compound & symmetry & functional & inversion energy by HSE06 (negative if inverted) [eV] & band gap by HSE06 with spin-orbit coupling [eV] & topological band gap by HSE06 [eV] \\
\hline
Au$_2$S (gold(I) sulfide) & Pn$\bar{3}$m & HSE06 with spin-orbit coupling & 2.47 & 2.47 & 0.00 \\